{"compound": "CHCNCH/CoAl(110) with mixed Al/Co termination", "method": "rev-vdW-DF2", "minimum bond length from adsorbed-species carbon to surface cobalt [angstrom]": 1.93, "minimum bond length from adsorbed-species carbon to surface aluminum [angstrom]": 2.07, "minimum bond length from adsorbed-species nitrogen to surface aluminum [angstrom]": 2.44, "d_C–H of the adsorbed species [angstrom]": 1.10, "intra-adsorbate C–C bond length [angstrom]": 1.38, "longest C–N bond in the adsorbed species [angstrom]": 1.38}
{"compound": "adsorbed CH3N(CH)CHCN(CH2)CH3 on Co(0001)", "method": "rev-vdW-DF2", "minimum bond length from adsorbed-species carbon to surface cobalt [angstrom]": 1.90, "minimum bond length from adsorbed-species nitrogen to surface cobalt [angstrom]": 2.02, "longest C–N bond in the adsorbed species [angstrom]": 1.47, "intra-adsorbate C–C bond length [angstrom]": 1.43}